First-principles data

1. InSbS₂Se (#11), two-dimensional structure, 2 ML: TM electron affinity (EA) 4.19 eV
2. beta-aluminium titanate, Fe dopant on a Ti site, 1 out of 6: PBEsol ΔE_sub 6.16 eV
3. AuCu5Sn3Bi3 (P3m1), neutral Au-on-Cu antisite (site 1 of 5), 36-atom cell, from the pure elements: MACE-MPA-0 (machine-learned potential) formation energy E_f -0.37 eV
4. KCr4O8 (I4/m): HSE06 DOS near EF (about ±0.4 eV) 0.091 states/eV per atom, spin polarisation in the vicinity of the Fermi level 100 %, largest single-site spin moment (m_max) 2.139 μB
5. Rb₂AuCuTe₂ (rubidium gold copper telluride), thin film exposing the (100) face, about 8 Å thick, orientation given in the ordered crystal's axes, with potassium in place of the outermost rubidium: PBEsol mean nearest-neighbor separation 2.844 Å, thickness d from the bottommost to the topmost atom 4.313 Å, minimum distance d_min from a substitution site to any atom in the rest of the slab 3.545 Å
6. ZnBi₂F₈ (zinc bismuth fluoride) (#12), (010) surface plane, t_film = 3.7 Å: HISS (remark: doubtful: it includes the strain energy of another functional's geometry) surface energy 0.35 J/m2
7. intermetallic AgInSn₃ (#12), (001) surface plane, t_film = 11.6 Å: r²SCAN+SOC electron work function 4.11 eV
8. intermetallic RbK₂Bi (#187): WC (remark: doubtful: it includes the strain energy of another functional's geometry) E_f -0.47 eV atom⁻¹
9. intermetallic TaW₃Mo₄ (#47), vanadium dopant on a W site (site 2 of 2), 1 out of 12: vdW-DF3-opt1 DOS near EF (about ±0.4 eV) 0.489 states/eV per atom
10. Sc₄TaP₄N (#71): vdW-DF2 E_f -1.25 eV atom⁻¹
11. intermetallic Ni₅Co₆ (#12): EAM (force field) B0 179 GPa
12. MnCoS₂ (manganese cobalt sulfide) (#115): rev-vdW-DF2 E_f -0.65 eV atom⁻¹